Relaxed structures from a DFT study of interstitial H near the interface of HfO2/SiO2 on Si(110)

They can include metastable forms and reference structures, such as a clean host or a free molecule. Learned potentials proposed many of the starting structures, and made any amorphous part.

A periodic cell (H9Hf68O260Si244, charge +1), relaxed in HSE06:
581
Lattice="10.8885 11.549 0 -10.8885 11.549 0 -0.6497 0.8591 35.8661" pbc="T T T"
Si 2.397 5.851 0.177
Si -8.342 9.856 0.247
Si 2.546 9.857 0.248
Si 2.398 17.4 0.177
Si -2.869 5.994 0.29
Si 1.175 7.905 0.324
Si -4.177 7.968 0.264
Si 6.71 7.969 0.264
Si -2.988 10.032 0.335
Si 7.898 10.033 0.337
Si -2.869 17.545 0.284
Si 1.176 19.454 0.324
Si -4.123 15.507 0.353
Si 6.765 15.507 0.361
Si 1.11 3.938 0.545
Si -4.388 11.925 0.521
Si 6.498 11.926 0.527
Si -2.781 13.593 0.519
Si 8.107 13.592 0.524
Si -8.302 13.68 0.463
Si 2.588 13.681 0.47
Si 1.111 15.487 0.543
Si -9.653 11.767 0.563
Si 1.236 11.768 0.562
Si 3.927 5.958 2.082
Si 3.927 17.507 2.083
Si -5.583 7.901 2.183
Si 5.304 7.902 2.184
Si -6.999 9.792 2.22
Si 3.887 9.793 2.223
Si -1.551 5.975 2.28
Si -0.167 7.911 2.285
Si -1.558 9.848 2.263
Si -5.537 15.613 2.269
Si 5.351 15.612 2.277
Si -1.55 17.524 2.273
Si -0.167 19.463 2.284
Si -1.561 21.397 2.265
Si -1.449 2.092 2.424
Si -5.709 11.748 2.395
Si 5.178 11.749 2.402
Si -1.446 13.641 2.418
Si -6.954 13.722 2.366
Si 3.931 13.722 2.379
Si -0.194 15.601 2.447
Si -0.122 0.164 2.452
Si -0.195 4.051 2.45
Si -0.12 11.713 2.452
Si 2.591 5.982 4.108
Si 2.591 17.532 4.109
Si -2.882 5.989 4.209
Si -4.27 7.887 4.158
Si 1.191 7.885 4.205
Si 6.617 7.889 4.159
Si -8.32 9.788 4.19
Si -2.893 9.8 4.201
Si 2.568 9.788 4.195
Si 7.991 9.804 4.204
Si -4.244 11.728 4.228
Si 6.638 11.729 4.24
Si -8.353 13.702 4.243
Si -4.224 15.617 4.213
Si 6.658 15.616 4.226
Si -2.88 17.543 4.203
Si 1.192 19.437 4.203
Si 1.207 4.086 4.306
Si -9.642 11.726 4.303
Si 1.25 11.728 4.302
Si -2.903 13.663 4.251
Si 2.541 13.702 4.264
Si 7.981 13.663 4.256
Si 1.209 15.634 4.302
Si -1.532 5.983 6.137
Si 3.914 5.977 6.084
Si -5.609 7.881 6.09
Si -0.147 7.883 6.142
Si 5.279 7.888 6.092
Si -6.953 9.803 6.115
Si -1.521 9.8 6.127
Si 3.933 9.809 6.123
Si -5.608 11.735 6.128
Si 5.275 11.743 6.142
Si -6.942 13.68 6.112
Si -5.601 15.614 6.114
Si 5.281 15.606 6.129
Si -1.518 17.537 6.122
Si 3.911 17.521 6.088
Si -0.145 19.442 6.139
Si -1.536 21.351 6.137
Si -1.528 2.123 6.176
Si -0.172 4.06 6.215
Si -0.165 11.734 6.153
Si 10.712 11.735 6.151
Si -1.514 13.672 6.164
Si 3.931 13.68 6.152
Si -0.163 15.613 6.212
Si -2.906 5.976 8.037
Si -4.283 7.883 8.021
Si 6.602 7.884 8.025
Si -8.308 9.809 8.049
Si -2.898 9.787 8.045
Si -9.671 11.722 8.019
Si -4.225 11.737 8.021
Si 1.225 11.74 8.023
Si -8.35 13.675 7.997
Si -4.213 15.612 8.011
Si -2.881 17.548 8.024
Si 1.202 4.061 8.139
Si 2.576 5.967 8.053
Si 1.224 7.903 8.055
Si 2.581 9.819 8.059
Si 7.967 9.804 8.056
Si 6.622 11.746 8.061
Si -2.874 13.676 8.093
Si 2.571 13.676 8.068
Si 7.987 13.674 8.097
Si 1.207 15.594 8.133
Si 6.628 15.596 8.056
Si 2.576 17.508 8.057
Si 1.223 19.442 8.053
Si -6.768 13.668 9.714
Si -0.214 23.282 9.847
Si -1.483 5.999 9.9
Si -5.646 7.873 9.944
Si 5.239 7.881 9.95
Si -0.191 11.724 9.86
Si -1.476 17.541 9.899
Si -1.509 2.121 10.012
Si 3.894 5.928 10.025
Si -0.142 7.913 9.96
Si -6.995 9.805 10.017
Si -1.538 9.814 9.965
Si 3.898 9.82 10.027
Si -5.563 11.674 9.95
Si 5.257 11.746 9.972
Si -1.48 13.669 10.006
Si 3.884 13.68 10.018
Si -5.52 15.633 9.96
Si 5.297 15.571 9.995
Si 3.905 17.472 10.025
Si -0.142 19.464 9.961
Si -1.547 21.358 9.966
Si -0.183 4.063 10.061
Si -0.159 15.619 10.065
H -7.721 13.923 10.995
Si 1.114 11.727 11.748
Si -2.813 5.996 11.788
Si -4.194 7.877 11.769
Si 6.694 7.874 11.774
Si -9.83 11.661 11.754
Si -4.206 11.767 11.846
Si 6.651 11.762 11.848
Si 2.361 13.712 11.846
Si -4.03 15.564 11.795
Si 6.839 15.573 11.792
Si -2.806 17.548 11.787
Si 1.226 7.861 11.875
Si -2.853 9.815 11.93
Si 8.022 9.823 11.93
Si 1.232 19.403 11.872
Si 2.53 5.934 11.997
Si -8.368 9.824 11.968
Si 2.508 9.836 11.964
Si -2.774 13.605 11.972
Si 8.08 13.605 11.973
Si 2.54 17.48 11.983
Si 1.022 15.612 12.123
Si 0.92 4.139 12.166
Si -8.784 13.697 12.181
Si 5.363 15.645 13.521
Si -5.53 15.665 13.508
Si -5.743 11.962 13.581
Si 5.138 11.977 13.601
Si 3.827 13.889 13.593
Si -5.505 7.995 13.673
Si 5.374 8.009 13.672
Si -6.795 9.904 13.741
Si 4.081 9.918 13.739
Si -0.141 11.717 13.695
Si -7.043 13.883 13.669
Si -0.184 23.252 13.715
Si -1.669 6.027 13.819
Si 4.06 6.011 13.804
Si -0.096 7.779 13.786
Si -1.405 9.694 13.839
Si -1.62 17.538 13.793
Si 4.066 17.548 13.795
Si -0.088 19.324 13.78
Si -1.424 21.22 13.841
Si -1.712 1.902 14.109
Si -1.678 13.447 14.112
Si -0.457 15.538 14.143
Si -0.537 4.019 14.18
O -9.693 11.903 14.656
O 1.22 11.876 14.662
H -5.004 12.24 14.814
H 5.86 12.219 14.85
H -2.675 6.272 14.887
O -4.539 8.345 14.949
H -2.613 17.75 14.881
O 6.337 8.33 14.957
O 3.287 14.332 15.117
O 0.816 7.783 15.182
O -7.538 14.315 15.201
O -5.23 15.52 15.166
O 5.627 15.502 15.185
O 0.816 19.331 15.181
O 3.525 5.467 15.294
O -2.152 9.344 15.268
O 3.507 17.021 15.282
O -2.16 20.86 15.272
O -7.04 9.69 15.36
O 3.839 9.689 15.361
O -2.656 13.026 15.393
O 8.217 13.019 15.395
O 0.227 15.781 15.646
O 0.211 4.231 15.653
Si 4.106 15.578 15.84
Si -3.627 9.24 15.932
Si 7.254 9.221 15.939
Si -6.729 15.597 15.871
O -4.052 10.802 16.098
O 6.84 10.784 16.106
Si -9.648 11.539 16.224
Si 1.244 11.531 16.229
O 0.426 10.142 16.339
O 0.428 21.696 16.317
Si 0.906 8.615 16.557
Si -3.275 12.136 16.63
Si 7.606 12.125 16.633
Si 0.905 20.168 16.552
Si -7.46 9.903 16.885
Si 3.428 9.896 16.889
O -8.198 11.348 16.888
O 2.688 11.338 16.91
O -10.39 12.68 17.024
O 0.498 12.68 17.016
Si -0.154 4.499 17.198
O 2.398 8.668 17.176
Si -0.148 16.048 17.187
O 2.396 20.228 17.172
O -1.51 5.377 17.35
O -3.715 8.504 17.346
O -1.505 16.925 17.348
O 7.169 8.486 17.352
O 4.046 15.464 17.424
O -4.352 12.973 17.526
O 6.528 12.959 17.529
O -6.769 15.506 17.454
O -2.102 11.647 17.63
O 8.786 11.646 17.631
O -0.074 8.038 17.672
O -0.075 19.604 17.672
O -0.477 3.157 18.025
O 1.038 5.257 17.984
O -0.473 14.707 18.017
O 1.038 16.81 17.979
O -6.386 9.921 18.09
O 4.506 9.909 18.091
Si 0.48 1.929 18.404
Si 0.476 13.475 18.397
O -3.849 5.899 18.633
O -3.842 17.442 18.644
Si -2.263 5.76 18.706
Si -2.255 17.306 18.707
O -8.952 13.87 19
O 1.931 13.861 19.002
Si -4.37 13.361 19.111
Si 6.514 13.357 19.11
O -1.914 7.334 19.153
Hf -4.041 7.946 19.183
Si -0.417 8.008 19.229
O -1.908 18.881 19.155
Hf -4.036 19.491 19.193
Si -0.415 19.561 19.23
O -3.584 14.727 19.34
O 7.297 14.727 19.331
Hf 3.65 15.267 19.346
Hf -7.23 15.277 19.359
Hf -1.768 11.138 19.493
Hf 9.121 11.141 19.495
O -0.104 1.02 19.642
Si 1.236 5.545 19.59
O -0.11 12.566 19.637
Si 1.239 17.096 19.584
O -6.119 7.92 19.664
O 4.775 7.915 19.674
Si -6.666 9.494 19.653
Si 4.226 9.489 19.655
O 5.008 13.609 19.75
O 2.82 5.569 19.817
O -5.875 13.612 19.754
O 2.824 17.119 19.809
O -3.169 9.631 19.875
O 7.724 9.633 19.875
O 0.582 6.989 19.971
O -0.514 9.445 19.962
O -3.618 12.172 19.965
O 7.27 12.174 19.968
O 0.588 18.543 19.966
O -0.512 20.998 19.964
O -1.907 4.993 20.083
O -8.152 9.816 20.135
O 2.74 9.81 20.138
O -1.898 16.539 20.086
O 0.558 4.378 20.468
O 0.566 15.928 20.463
O -5.874 16.344 20.516
O 5.01 16.34 20.502
Hf -3.903 4.557 20.723
O -5.644 10.141 20.718
O 5.249 10.14 20.717
Hf -3.896 16.109 20.728
O -4.193 6.73 21.007
O -4.184 18.28 21.015
Hf -9.274 13.012 21.074
Hf 1.611 13.009 21.07
O -7.887 14.5 21.131
O 2.998 14.498 21.124
Hf 4.496 6.658 21.436
Hf 4.487 18.202 21.422
O -1.853 11.291 21.528
O 9.037 11.298 21.529
Hf -3.971 10.771 21.601
Hf 6.918 10.774 21.603
O -7.714 12.036 21.803
O 3.173 12.035 21.801
Hf -0.8 4.676 21.925
Hf -0.793 16.207 21.923
O 3.095 7.978 22.032
O -10.166 11.205 21.988
O 0.721 11.203 21.987
Hf -6.296 13.656 21.986
Hf 4.588 13.656 21.982
O 3.088 19.524 22.022
O -1.347 7.452 22.098
Hf -8.403 10.003 22.149
O -4.497 14.616 22.063
O 6.387 14.616 22.058
O -1.34 19.014 22.101
Hf -0.896 9.437 22.233
Hf 2.486 10.002 22.15
Hf -0.892 20.996 22.236
O -2.821 5.037 22.516
O -2.809 16.587 22.516
O -3.098 9.214 22.589
O -5.23 12.01 22.629
O 5.657 12.011 22.627
O -3.096 20.769 22.592
O -1.441 2.898 22.704
O -1.444 14.432 22.702
O 1.013 2.163 22.82
O 3.399 5.587 22.796
Hf -3.157 7.129 22.812
O 1.011 13.712 22.817
O 3.397 17.134 22.789
Hf -3.146 18.681 22.814
O 0.947 8.785 22.942
O 0.95 20.339 22.948
O 0.52 5.559 22.983
O 0.516 17.105 22.981
O -5.284 7.4 23.1
O 5.612 7.402 23.107
Hf -0.75 12.431 23.24
Hf 10.136 12.441 23.241
Hf 1.782 6.982 23.456
Hf 1.778 18.53 23.451
O -7.131 14.449 23.721
O 3.755 14.449 23.716
O -7.104 10.02 23.764
O 3.785 10.022 23.766
Hf -3.314 14.452 23.756
Hf 7.572 14.462 23.752
O -1.097 10.495 23.891
O -2.658 12.526 23.882
O 8.229 12.538 23.876
O -1.097 22.054 23.895
O -4.911 16.233 24.455
O 5.976 16.236 24.453
Hf -6.876 16.395 24.535
Hf 4.011 16.396 24.53
Hf -6.009 8.491 24.625
Hf 4.881 8.494 24.628
O -4.608 10.122 24.632
O 6.282 10.125 24.633
Hf -5.924 11.675 24.579
Hf 4.968 11.679 24.579
Hf -8.979 13.853 24.737
Hf 1.911 13.85 24.735
O -2.558 6.719 24.751
O 3.336 7.114 24.836
O -4.837 13.417 24.807
O 6.051 13.422 24.805
O -2.555 18.265 24.753
O 3.333 18.659 24.829
O -10.693 12.713 25.009
O 0.2 12.704 25.007
O 2.09 4.283 25.269
O -7.76 12.331 25.255
O 3.131 12.332 25.255
O 2.09 15.83 25.266
O 0.691 6.805 25.36
Hf -2.613 10.534 25.414
Hf 8.275 10.532 25.415
O 0.69 18.351 25.358
O -2.941 3.522 25.65
O -2.941 15.066 25.651
Hf -3.743 5.446 26.016
O -5.027 7.086 26
O -1.206 9.194 25.991
Hf -3.743 16.993 26.017
O -5.025 18.634 26.003
O -1.205 20.742 25.988
Hf -1.09 7.322 26.117
Hf -1.09 18.87 26.117
O -1.985 12.018 26.47
O 8.898 12.021 26.469
O -6.387 9.228 26.595
O 4.506 9.229 26.597
O -5.646 11.804 26.637
O 5.247 11.805 26.638
O 3.895 5.415 26.657
Hf -4.448 13.893 26.75
Hf 6.443 13.895 26.748
O 3.895 16.963 26.654
Hf 1.754 5.68 26.808
Hf 1.755 17.228 26.805
O -9.286 13.605 26.885
O 1.603 13.604 26.883
Hf -10.985 12.077 27.049
Hf -0.093 12.074 27.05
O -3.53 9.864 27.085
O 7.361 9.859 27.086
O -6.479 14.113 27.211
O 4.411 14.113 27.21
O -2.305 6.134 27.327
O -2.304 17.681 27.327
O -9.154 10.839 27.374
O 1.737 10.837 27.375
Hf -7.641 12.353 27.411
Hf 3.251 12.353 27.411
O -4.656 15.821 27.414
O 6.232 15.824 27.413
Hf -6.433 7.338 27.463
Hf 4.458 7.338 27.465
O 0.146 4.679 27.575
O 2.445 7.544 27.608
O 0.146 16.228 27.573
O 2.443 19.093 27.606
Hf -5.182 10.21 27.917
Hf 5.711 10.21 27.92
O -0.124 7.419 27.98
O -0.126 18.969 27.981
Hf 1.121 9.042 28.272
Hf 1.119 20.592 28.271
Hf -6.489 15.739 28.427
Hf 4.4 15.738 28.428
O -0.421 1.764 28.481
O 2.46 4.56 28.475
O -0.49 10.459 28.486
O -4.051 13.159 28.509
O 6.836 13.169 28.511
O -0.419 13.312 28.481
O 2.46 16.109 28.473
O -0.493 22.01 28.484
Hf 1.039 3.053 28.7
Hf 1.04 14.602 28.698
O -5.554 8.507 28.939
O 5.336 8.508 28.941
Hf -1.119 5.678 28.982
O -6.605 11.438 29.014
O 4.285 11.439 29.014
Hf -1.118 17.228 28.982
O -5.984 17.616 29.034
O 4.902 17.616 29.034
O -8.256 13.387 29.266
O 2.634 13.387 29.264
O -2.632 4.626 29.735
O -2.825 11.294 29.694
O 8.057 11.296 29.687
O -2.632 16.177 29.735
Si -1.363 22.201 29.848
Si -1.356 10.652 29.852
Si -3.57 12.703 29.969
Si 7.317 12.706 29.969
O 0.193 4.343 30.137
O 1.75 8.961 30.076
O 0.194 15.891 30.136
O 1.748 20.511 30.074
O -6.204 14.846 30.323
O 4.682 14.848 30.325
O -1.63 9.187 30.373
O -1.641 20.735 30.363
O -1.16 6.748 30.647
Hf -5.528 7.231 30.637
Hf 5.361 7.23 30.639
Hf -6.783 12.691 30.587
Hf 4.105 12.691 30.588
O -2.554 13.749 30.634
O 8.335 13.747 30.637
O -1.158 18.298 30.647
O -0.441 11.498 30.874
O -4.859 12.458 30.901
O 6.029 12.46 30.902
O -0.45 23.044 30.875
O -3.665 7.583 31.025
O -3.665 19.127 31.031
Si -2.716 3.747 31.076
Si -2.715 15.297 31.075
Si -2.102 7.913 31.212
Si -2.103 19.462 31.211
O -6.897 8.398 31.389
O 3.992 8.396 31.391
Si 2.4 8.491 31.497
Si 2.399 20.041 31.495
O 0.43 2.322 31.652
Si 0.051 3.903 31.707
O 0.433 13.873 31.655
Si 0.052 15.453 31.706
Si -5.692 15.601 31.716
Si 5.196 15.602 31.719
O -6.048 17.147 31.708
O 4.843 17.149 31.709
O 1.793 7.05 31.917
O -4.097 15.455 31.886
O 6.791 15.454 31.886
O 1.794 18.6 31.915
O -1.498 4.087 32.114
O -7.591 11.784 32.129
O 3.299 11.783 32.13
Si -11.102 12.452 32.134
Si -0.209 12.453 32.136
O -1.497 15.636 32.112
O 1.102 4.666 32.665
O 1.995 9.521 32.661
O 1.102 16.217 32.664
O 1.994 21.07 32.66
O -1.907 8.316 32.768
O -6.457 14.663 32.822
O 4.431 14.667 32.827
O -1.901 19.873 32.764
O -1.596 12.656 32.935
O 9.289 12.658 32.938
Si -8.604 11.032 33.136
Si 2.287 11.031 33.138
O -10.021 11.796 33.121
O 0.871 11.797 33.124
Si 1.291 6.2 33.181
Si 1.291 17.751 33.18
O -0.172 6.624 33.687
O -0.172 18.175 33.685
Si -1.309 7.672 34.094
Si -1.308 19.226 34.091
Si -6.53 14.613 34.446
O 2.276 6.41 34.475
Si -1.925 12.695 34.505
Si 8.961 12.695 34.507
Si 4.36 14.615 34.452
O 2.276 17.961 34.474
O -8.139 10.933 34.701
O 2.752 10.931 34.703
O -2.462 6.877 34.9
H -5.73 8.794 34.941
H 5.156 8.797 34.942
O -2.715 11.329 34.899
O 8.17 11.33 34.9
O -2.741 14.036 34.928
O 8.148 14.036 34.933
O -8.071 14.619 34.93
O 2.819 14.622 34.938
O -2.465 18.432 34.893
O -0.637 8.827 35.011
O -5.85 13.246 35.006
O 5.039 13.248 35.01
O -5.77 15.959 34.959
O 5.12 15.961 34.965
O -0.636 20.378 35.01
O -0.517 1.24 35.249
O -0.516 12.793 35.248
H -0.492 4.622 35.282
H -0.488 16.17 35.276
